Calculated properties

fcc Ir(111) / 1 atomic plane of bcc Ta(110) / fcc Ir(111) junction, layers named in order from the bottom, domain matching 6:5:6 in surface cells, strain within 0.9%, close-packed rows offset in azimuth by 19° then 19° relative to the preceding layer, two leads crystallographically aligned
functional: r²SCAN
remark: an idealized interface
net Bader charge per unit area of the lower Ir: -6.9 e/nm²
net Bader charge per unit area of the Ta: 13.8 e/nm²
net Bader charge of the upper Ir normalised to interface area: -6.9 e/nm²

junction with 7 monolayers of bcc Mo(110) between two fcc Ir(111) electrodes, layers named in order from the bottom, domain matching 15:14:15 in surface cells, strain within 1.4%, close-packed rows offset in azimuth by 11° then 11° relative to the preceding layer, two leads crystallographically aligned
functional: r²SCAN
remark: an idealized interface
net Bader charge per unit area of the lower Ir: -4.9 e/nm²
net Bader charge per unit area of the Mo: 9.8 e/nm²
net Bader charge of the upper Ir normalised to interface area: -4.9 e/nm²